Computed values

amorphous In-Zn oxide (In:Zn = 1:1), Zn atom (bonded to 4 O; 3.27 Å from the defect) at an O vacancy holding one H (charge +1; as H on metal; the missing O was bonded to 3 In; nearest metals In at 1.9 Å, In at 2.3 Å, In at 2.6 Å, Zn at 3.3 Å and Zn at 3.3 Å) by LAK on r²SCAN geometries (remark: such values missed their lab check; a learned potential made the glass; includes a lasting rearrangement of the glass) -> nuclear quadrupole coupling constant C_Q of ⁶⁷Zn 30.5 MHz
molybdenite (MoS2) in P63/mmc, #194, point defect H_i, total spin moment of 0 μB in the +1 charge state and 1 μB in the 0 charge state by HISS (remark: this method missed its lab check) -> donor level (0/+) above Ev 0.92 eV, donor level (0/+) below Ec 0.41 eV
V_O + N near the interface of a-SiO2 on a-InGaZnO4, z = 0.8 Å into amorphous InGaZnO4, with z = 0 at interface 1 by HISS (remark: one site in one model; a metastable level in HSE06; the glass itself may hold the carrier; includes a wider rearrangement of the stack; an unsure charge correction; the same calculation in HSE06 missed its lab check) -> Et − Ev (+5/+4), a-InGaZnO4 3.34 eV
cation–anion codoped Pca2₁ HfO2 (Y on 3.12% of cation sites, H on 1.56% of anion sites), stress-free boundary conditions, one quasirandom Hf31YO63H simulation cell, whole-cell polarization switching that swaps polar and spacer layers by r2SCAN meta-GGA (remark: the same calculation in r2SCAN+rVV10 missed its lab check; another path to the same state is lower; real films switch at far lower fields) -> forward intrinsic coercive field (maximum-slope estimate from the switching path) 15.6 MV/cm, ideal coercive field from the steepest point of the switching energy profile, backward 15.2 MV/cm
zincblende InP in F-43m, #216, point defect In_P, charge +2, spin 1, about C3v symmetry, nucleus: P with 4 In at 2.55 to 2.56 Å, 8.15 Å from the atom with the most spin, mean of 3 alike by HSE06 hybrid DFT (remark: the ground state is unsure; the isotropic part lacks core polarization) -> smallest-magnitude principal value of the ³¹P hyperfine tensor 4.73 MHz, ³¹P principal hyperfine coupling constant (intermediate in magnitude) 4.93 MHz, ³¹P A-tensor principal component of greatest magnitude 11.3 MHz
reaction TiBr* → Ti* + Br* on Si/Ti-terminated C54-TiSi2(131) (axes a < b < c) by rev-vdW-DF2 (remark: this method missed its lab check) -> forward barrier Ea,fwd, referenced to the adsorbed reactant 0.75 eV
4H-SiC in P63mc, #186, N_i-S_C, 4H polytype, charge 0, spin 1/2, on the hexagonal site of C, about C1 symmetry, nucleus: N with 1 S at 1.59 Å and 2 Si at 1.71 to 1.73 Å, part of the defect, 3.07 Å from the atom with the most spin by HSE06 hybrid DFT (remark: this charge is never the stable one) -> nitrogen-14 hyperfine interaction tensor eigenvalue closest to zero 0.47 MHz, ¹⁴N HFC principal value Aii (second largest in magnitude) 0.48 MHz, largest-magnitude principal component of the nitrogen-14 hyperfine interaction 0.70 MHz, core-polarization contribution to the ¹⁴N isotropic hyperfine coupling constant 0.10 MHz
clean Al(111), intact adsorbed TaCl5, θ = 0.91 nm⁻² by r²SCAN on r²SCAN+rVV10 geometries -> surface work function in the presence of the adsorbate 5.40 eV
HfZrO4 in Pc, #7, Ga_Hf-Al_Hf, -2 charge state, polar o-phase, Hf and Zr ordered on alternate (001) planes by r2SCAN meta-GGA -> net Bader charge of one oxygen atom located 3.8 Å from the centre of the defect -1.31 e, net Bader charge of one hafnium atom located 4.3 Å from the centre of the defect 2.65 e, net Bader charge of one zirconium atom located 5.3 Å from the centre of the defect 2.66 e
model 3 of the SiO2/Si(001) interface, Si atom (bonded to 3 Si at 2.32 to 2.36 Å; 2.1 Å from the defect's centre; 4.6 Å into the Si from the interface) at a Si vacancy (charge -2; 3.4 Å into the Si from the interface) in a stack by PBEsol ΔSCF on HSE06 geometries (remark: atoms' shifts narrowly missed their lab check; one small model of the interface; the frozen core made Si's shifts 12% too large in test molecules; not converged with the cell's size) -> BE(Si 2p) − mean BE(Si 2p inside defect-free Si) -1.13 eV, initial-state (IS) core-level shift ΔEIS of Si 2p, with the mean binding energy inside the defect-free silicon taken as zero -0.96 eV
polar orthorhombic (Pca21) HfO2 with Be on 3.12% of the cation sites and compensating vacancies on 1.56% of the O sites, (001) film at 0% biaxial strain, one quasi-random Hf31BeO63 cell, uniform polarization reversal through the tetragonal structure by DFT-LDA (remark: the same calculation in r2SCAN+rVV10 missed its lab check; the tetragonal structure is distorted; real films switch at far lower fields) -> forward intrinsic coercive field (maximum-slope estimate from the switching path) 12.0 MV/cm, ideal coercive field from the steepest point of the switching energy profile, backward 12.7 MV/cm
*H2O + *Cl → *HCl + *OH on the mixed Si/Ti-terminated Ti5Si3(0001) surface by rev-vdW-DF2 (remark: the program warned about an electronic state) -> O-H separation at the saddle point for the dissociating bond 1.84 Å, TS H···Cl distance (bond formation) 1.32 Å, modulus of the imaginary harmonic frequency of the transition structure on a rigid slab 136 cm-1, Q_ads^TS (Bader, net) -0.75 e, ZPVE correction to the forward barrier height -0.14 eV
In3AlAs4 in P-43m, K on In's site, an ordered alloy by r²SCAN+rVV10 -> minimum K–As interatomic distance in charge state 0 2.96 Å, K displacement from the ideal lattice site, charge state 0 0.89 Å, minimum K–As interatomic distance in charge state -1 2.88 Å, K displacement from the ideal lattice site, charge state -1 0.70 Å, minimum K–As interatomic distance in charge state -2 2.98 Å, K displacement from the ideal lattice site, charge state -2 0.90 Å
cubic GaP, point defect P_Ga, charge +1, spin 1/2, about C3v symmetry, nucleus: Ga with 4 P at 2.34 to 2.36 Å, 2.34 Å from the atom with the most spin, mean of 3 alike by DD-PBE0 on HSE06 geometries (remark: the isotropic part lacks core polarization) -> Fermi contact term for ⁶⁹Ga -26.3 MHz, ⁶⁹Ga anisotropic hyperfine parameter b (A∥ = a + 2b) 1.59 MHz
elementary step SiHN(C(CH3)(NCH3))(CH3)* → SiH* + Me-amd* on Ni/Si-terminated NiSi(010), axis setting b < a < c, Me-amd: N,N'-dimethylacetamidinate by harmonic transition-state theory on r²SCAN+rVV10//rev-vdW-DF2 (remark: the same calculation in rev-vdW-DF2 missed its lab check on barriers) -> log10 of the forward rate coefficient in s⁻¹ at 200 °C 8.3, log10 of the forward rate coefficient in s⁻¹ at 300 °C 9.2, log10 of the forward rate coefficient in s⁻¹ at 400 °C 9.8, log10 of the site-normalized backward rate constant in s⁻¹ at unit coverages, 300 °C 2.9
α-SiO2 (cristobalite) (101) functionalized with 4.9 NH2 groups per nm², etch step (*O)SiF3 + HCl(g) → *OH + SiClF3(g) (HCl breaking the last Si-O back bond; once the site has reacted with 2 HF), cell area 1.63 nm² by transition-state theory on rev-vdW-DF2//r²SCAN+rVV10 (remark: r2SCAN+rVV10 missed its lab check on barriers; a higher saddle may lie on the way; the surface is metastable, as it has a lower form) -> log base 10 of the number of barrier crossings per second per open site from the gas at 250 °C and 1 Torr -6.6, log base 10 of the number of barrier crossings per second per open site from the gas at 600 °C and 1 Torr -3.1
gaseous SiCl3(iPr-amd), name: trichloro(N,N'-diisopropylacetamidinato)silane by ωB97M-V//ωB97X-D3(BJ) (remark: not checked against measurements) -> vertical ionization potential 8.67 eV, AIE 8.25 eV, adiabatic EA 0.35 eV, vertical detachment energy (VDE) of the anion 1.75 eV
clean Cu(111), Cl atom (bonded to In, and to Cu of the surface; one of 3 alike) of intact adsorbed InCl3, θ = 1.14 nm⁻² by RPBE ΔSCF on r²SCAN+rVV10 geometries (remark: not checked against measurements; at best metastable, as a reacted form is lower) -> BE(Cl 2p3/2) + Φ(adsorbate-free surface) − BE(Cl 2p3/2, Cl bonded to In in InCl3 gas) -3.36 eV
a-Ga2O3, one Ar atom, most stable site in a single supercell, center 1.49 Å from the nearest unperturbed host atom, shortest guest–host distance d(Ar–O) = 2.67 Å, static by r²SCAN+rVV10 (remark: a learned potential made the glass; bonds of the glass change) -> Ar Bader charge -0.03 e, largest single-atom displacement of the glass network 1.22 Å, glass deformation energy E_def 0.79 eV, strain energy still stored in the matrix after removal of the gas species 0.21 eV
t-Hf0.25Zr0.75O2:Ga (P42/nmc) with 6.25% Ga on the cation sublattice and 1.56% charge-compensating V_O on the O sublattice, stress-free, Zr23Hf7Ga2O63 SQS supercell, one configuration by r2SCAN meta-GGA (remark: not checked against measurements) -> computed band gap (counting any defect levels) 4.41 eV
monoclinic HfO2, Cu_i-Sc_Hf, total spin moment of 1 μB in the +1 charge state and 0 μB in the 0 charge state by DD-r²SCAN (remark: the host also self-traps holes; such values missed their lab check) -> emission FWHM at 0 K for hole capture in charge state 0 0.50 eV
trigonal Pd2Al3 in P-3m1, #164, D5_13, shear on the (10-11) plane in the [-12-10] direction, remaining stresses relaxed to zero by r2SCAN meta-GGA (remark: this method missed its lab check; the indices depend on the axes' setting, which may be turned 180° about c from the usual one; in r2SCAN an instability sets in before the peak) -> ideal shear strength (first maximum of the true stress) 14.1 GPa, ratio of ideal shear strength to shear modulus 0.178
reaction Ru(C6H6)(chd)* → Ru(C6H6)* + chd* on Ru(0001) precovered with 3.8 NH per nm², 1.59 nm² cell, chd: 1,3-cyclohexadiene by harmonic transition-state theory on optB88-vdW//rev-vdW-DF2 (remark: the same calculation in rev-vdW-DF2 missed its lab check on clean surfaces' barriers; only an estimate, as no saddle converged; may be too fast, as any rise to the separated fragments isn't counted) -> log10 of the forward rate coefficient in s⁻¹ at 200 °C -30.7, log10 of the forward rate coefficient in s⁻¹ at 300 °C -23.2, log10 of the forward rate coefficient in s⁻¹ at 400 °C -18.0, log10 of the probability of reaction per impinging gas molecule at 300 °C, provided the layer does not block it -31.5
gaseous SiMe3(hfac)⁻, doublet, anion of: (hexafluoroacetylacetonato)trimethylsilane by ωB97X-D3(BJ) -> minimum center–ligand bond length r(Si–C) 1.864 Å, longest centre–ligand distance r_max(Si–C) 1.883 Å, minimum center–ligand bond length r(Si–O) 1.664 Å, longest centre–ligand distance r_max(Si–O) 3.088 Å, smallest ∠(C–Si–C) 108 °, largest carbon–silicon–carbon bond angle 114 °
the reaction CH2C(CH)O* → CH2C(C)O* + H* on Al/Ru-terminated RuAl(110) by optB88-vdW//rev-vdW-DF2 (remark: the same calculation in rev-vdW-DF2 missed its lab check) -> forward barrier Ea,fwd, referenced to the adsorbed reactant 0.81 eV
isolated Na adatom on clean β-Mo2N(001) by transition-state theory on RPBE with rev-vdW-DF2's prefactor (remark: the same calculation in r2SCAN+rVV10 missed its lab check on barriers) -> adatom hop rate per path along the easy diffusion direction at 25 °C 1.6e+10 s⁻¹, adatom hop rate per path along the easy diffusion direction at 100 °C 4.2e+10 s⁻¹
N-on-O substitutional defect near the amorphous Al2O3/amorphous InGaZn4O7 heterointerface, 2.2 Å into the amorphous InGaZn4O7 from interface 1, at a site bonded to 4 Zn, Fermi level at the VBM of amorphous InGaZn4O7, against N2 molecules and O2 molecules by r2SCAN meta-GGA (remark: one site in one model; includes a wider rearrangement of the stack; not converged with the cell's size; not checked against measurements) -> defect formation energy in charge state +3 3.47 eV, defect formation energy in charge state +2 3.83 eV
a-InGaZnO (In:Ga:Zn = 1:2:1), O atom (bonded to 2 Ga and 1 Zn; 3.03 Å from the defect) at an O vacancy (charge +2; the missing O was bonded to 2 Ga and 1 Zn; nearest metals Ga at 1.9 Å, Zn at 2.3 Å, Ga at 2.6 Å, Zn at 3.2 Å and Zn at 3.2 Å) by LAK on r²SCAN geometries (remark: such values missed their lab check; a learned potential made the glass) -> ¹⁷O quadrupole coupling C_Q (eQV_zz/h) 5.76 MHz
a-InGaZnO (In:Ga:Zn = 1:4:1), O atom (neighbours Ga at 1.85 Å (which has 4 O), In at 2.06 Å (4 O), Zn at 2.06 Å (4 O); 3.37 Å from the defect) at an O vacancy (charge +2; the missing O was bonded to 1 In, 1 Ga and 1 Zn; nearest metals Ga at 2.0 Å, Zn at 2.3 Å, In at 2.8 Å, Ga at 3.1 Å and Zn at 3.1 Å) by r²SCAN with half a core hole (remark: such values missed their lab check; a learned potential made the glass; includes a lasting rearrangement of the glass) -> chemical shift of the O K absorption edge onset vs. the same atom with the defect absent -0.03 eV, O K-edge absorption centroid shift relative to the same atom without the defect -0.35 eV
product complex of the gas-phase ligand exchange Hf(N(CH3)2)4 + Al(CH3)2Cl → Hf(N(CH3)2)3Cl + Al(N(CH3)2)(CH3)2, in the singlet electronic state by ωB97M-V//ωB97X-D3(BJ) (remark: not checked against measurements) -> H_rel (298 K, separated reactants as zero) -218.3 kJ mol⁻¹
missing oxygen atom in amorphous In-Sn oxide with an In-to-Sn atomic ratio of 1:1 by HISS (remark: a learned potential made the glass; not checked against measurements; some of its traps are shallow in r2SCAN, and may ionise in a larger cell) -> standard deviation over sites of the Fermi level at which charge states +2 and 0 have equal formation energy 0.44 eV, site-to-site standard deviation of the +2/0 thermodynamic transition level, allowing any energy-lowering hop in each charge state 0.30 eV, standard deviation over sites of the +2/0 transition level, both charges at one site 0.30 eV
Nb4N3 in I4/mmm, dissolved Zr, rich limits set by the pure elements or spontaneous vacancies, ignoring other compounds by RPBE on r²SCAN geometries (remark: the same calculation in r2SCAN missed its lab check) -> activation energy for Nb-vacancy-mediated diffusion at equilibrium under Nb-rich conditions, referenced to the most stable site 5.08 eV, equilibrium activation energy Q for diffusion via Nb vacancies in the N-rich limit, measured from its lowest-energy site 3.71 eV